DFT results

| formula | symmetry | case | method | result |
|---|---|---|---|---|
| monoclinic Cd₆S₅Se | C2 | neutral V_{Cd} (site 2 of 3), 36-atom supercell, elemental reference states | r2SCAN | formation energy 4.55 eV |
| rhombohedral Pd₂Te₃ | R-3m | - | MGGAC | average DOS within approximately ±0.4 eV of the Fermi level 0.531 states/eV per atom |